V$_{5}$B$_{2}$Si T2 phase, under uniaxial strain of -1% in the [001] direction by r2SCAN meta-GGA → electronic density of states near the Fermi level (within about 0.4 eV) 0.431 states/eV per atom, strain energy 1.444 meV/atom, axial stress under uniaxial loading (tensile positive) -4.034 GPa
TaMoGeSi$_{3}$ in Amm2 by PET-OMat-S (machine-learned potential) → bulk modulus B$_{0}$ 177 GPa
kyawthuite (BiSbO$_{4}$), +2.4% shear, axes [010] and [001] by PBEsol+D3(BJ) → average electron effective mass 0.72 m₀
ordered In$_{0.5}$Al$_{0.5}$P$_{0.5}$Sb$_{0.5}$ in R3m, under uniaxial strain of -1% in the [11$\bar{2}$0] direction by MACE-MPA-0+D3(BJ) (machine-learned potential) → min. optical phonon freq. at Γ (imag. as negative) 49.03 cm⁻¹